DFT results

rhombohedral SrThBr₆ [R3̄, #148], biaxial ε∥ = +2%, (0001) plane by r²SCAN -> lowest zone-center optical phonon frequency (negative if imaginary) 36.99 cm-1, ε∞ (isotropic average) 3.096, zero-frequency electronic refractive index (directional average) 1.760, signed birefringence (nε − nω) 0.008
Pb3In2O5Se [P4/mmm] by HSE06 -> lowest zone-center optical phonon frequency (negative if imaginary) -156.2 cm-1